Computed values

ZrO2 (polar orthorhombic Pca2₁) doped with Zn on 3.12% of the cation sublattice and charge-balanced by vacancies on 1.56% of O sites (ε_biax = 0%, (001) film, one Zr31ZnO63 SQS, monodomain, axes: 1 long, 3 along P (P = 0 in fluorite)) was studied in r2SCAN+rVV10, where its clamped-ion piezoelectric constant e33 equals 0.62 C m⁻², its e33^int equals -2.13 C m⁻² and its clamped-ion elastic constant C33 equals 416 GPa.

Within DFT (r2SCAN), the Σ65 (810)[001] symmetric tilt grain boundary in fcc Cu (remark: a lower structure may exist; may depend on the cell's size) is found to have a nearest-neighbour Cu–Cu spacing (minimum) of 2.32 Å.